Simulation summary

monoclinic Cu$_2$GeSc$_2$Se$_8$Si (C2); SevenNet-0+D3(BJ) (machine-learned potential) (remark: without LO-TO splitting); highest optical phonon frequency at Γ 381 cm-1
Heusler MnNi$_2$Sb; DFT-r2SCAN (remark: without LO-TO splitting); highest optical phonon frequency at Γ 204 cm-1